{"formula": "PRhY", "sg": "P63/mmc, No. 194", "xc": "DFT (PBE)", "theoretical density [g/cm^3]": 6.59, "decomposition energy ΔEd (compound minus competing phases) [meV/atom]": 29, "cohesive energy Ec [eV/atom]": 5.72, "DOS at the Fermi level [per eV per atom]": 0.64}
{"formula": "AgPd2Sr2", "sg": "Immm, No. 71", "xc": "r2SCAN meta-GGA", "theoretical density [g/cm^3]": 6.75, "decomposition energy ΔEd (compound minus competing phases) [meV/atom]": -21, "cohesive energy Ec [eV/atom]": 3.48, "DOS at the Fermi level [per eV per atom]": 0.30}
{"formula": "Al9Os3Pa2", "sg": "Cmcm, No. 63", "xc": "r2SCAN meta-GGA", "theoretical density [g/cm^3]": 9.13, "decomposition energy ΔEd (compound minus competing phases) [meV/atom]": 5, "cohesive energy Ec [eV/atom]": 5.51, "DOS at the Fermi level [per eV per atom]": 0.42}
{"formula": "GeThZn", "sg": "P63/mmc, No. 194", "xc": "r2SCAN meta-GGA", "theoretical density [g/cm^3]": 9.48, "decomposition energy ΔEd (compound minus competing phases) [meV/atom]": -46, "cohesive energy Ec [eV/atom]": 4.45, "DOS at the Fermi level [per eV per atom]": 0.21}
{"formula": "boric oxide (B2O3)", "sg": "I-43d, No. 220", "measured": "B2O3 (amorphous): density 1.84 g/cm³ (commercial glass, from specific gravity); B2O3 (phase not stated): cohesive energy 6.467 eV per atom (heats of formation)", "xc": "r2SCAN meta-GGA", "theoretical density [g/cm^3]": 3.14, "decomposition energy ΔEd (compound minus competing phases) [meV/atom]": 105, "cohesive energy Ec [eV/atom]": 6.62}
{"formula": "berlinite (aluminum orthophosphate)", "measured": "density 2.618 g/cm³ (berlinite, hexagonal, X-ray)", "xc": "r2SCAN meta-GGA", "theoretical density [g/cm^3]": 2.61, "decomposition energy ΔEd (compound minus competing phases) [meV/atom]": -81, "cohesive energy Ec [eV/atom]": 5.92}
{"formula": "Cl4NbO2Ta", "sg": "P-1, No. 2", "xc": "r2SCAN+rVV10", "theoretical density [g/cm^3]": 4.66, "decomposition energy ΔEd (compound minus competing phases) [meV/atom]": 30, "cohesive energy Ec [eV/atom]": 5.40}
{"formula": "BNSc2", "sg": "Cmcm, No. 63", "xc": "r2SCAN meta-GGA", "theoretical density [g/cm^3]": 3.85, "decomposition energy ΔEd (compound minus competing phases) [meV/atom]": 68, "cohesive energy Ec [eV/atom]": 6.12, "DOS at the Fermi level [per eV per atom]": 0.31}
{"formula": "CaTe3", "sg": "P4/mmm, No. 123", "xc": "DFT (PBEsol)", "theoretical density [g/cm^3]": 5.56, "DOS at the Fermi level [per eV per atom]": 0.30}
{"formula": "AlSiY", "sg": "Cmcm, No. 63", "xc": "r2SCAN+rVV10", "theoretical density [g/cm^3]": 4.09, "decomposition energy ΔEd (compound minus competing phases) [meV/atom]": -9, "cohesive energy Ec [eV/atom]": 4.99, "DOS at the Fermi level [per eV per atom]": 0.28}
{"formula": "BiI2Mg", "sg": "R-3m, No. 166", "case": "non-spin-polarized", "xc": "rev-vdW-DF2", "theoretical density [g/cm^3]": 5.59}
{"formula": "Ga2Pt2SiZn", "sg": "P-4m2, No. 115", "xc": "DFT (PBEsol)", "theoretical density [g/cm^3]": 10.34, "DOS at the Fermi level [per eV per atom]": 0.37}
{"formula": "OsTcTh2", "sg": "Fm-3m, No. 225", "xc": "r2SCAN meta-GGA", "theoretical density [g/cm^3]": 13.77, "decomposition energy ΔEd (compound minus competing phases) [meV/atom]": 202, "cohesive energy Ec [eV/atom]": 6.64, "DOS at the Fermi level [per eV per atom]": 0.55}
{"formula": "AlI5Sb", "sg": "C2, No. 5", "xc": "r2SCAN+D4", "theoretical density [g/cm^3]": 4.12, "decomposition energy ΔEd (compound minus competing phases) [meV/atom]": 25}
{"formula": "AsMnRb", "sg": "P4/nmm, No. 129", "xc": "r2SCAN+rVV10", "theoretical density [g/cm^3]": 4.58, "decomposition energy ΔEd (compound minus competing phases) [meV/atom]": -153, "cohesive energy Ec [eV/atom]": 3.11}
{"formula": "Ga2MgY2", "sg": "P4/mbm, No. 127", "xc": "r2SCAN meta-GGA", "theoretical density [g/cm^3]": 4.86, "decomposition energy ΔEd (compound minus competing phases) [meV/atom]": 18, "cohesive energy Ec [eV/atom]": 3.76, "DOS at the Fermi level [per eV per atom]": 0.58}